Task: estimate the r2SCAN+SOC result for the (110) surface plane of MgSrBa2 (space group P4/mmm, tetragonal) (12.2 Å thick film).
Answer: work function φ 2.51 eV

Task: estimate the r2SCAN result for the (110) surface plane of NbCs2Br2I4 (space group C2/m, monoclinic) (13.6 Å thick film).
Answer: work function φ 3.81 eV

Task: estimate the PBEsol result for a thin film exposing the (101) face of Sr2Sb2Te (film thickness ~12 Å, plane indexed on the ordered lattice) (remark: doubtful).
Answer: work function φ 2.61 eV

Q: What does MVS give for the (110) surface plane of InCoRhSc (space group F-43m, cubic) (4.4 Å thick film)?
A: The work function φ is 3.88 eV.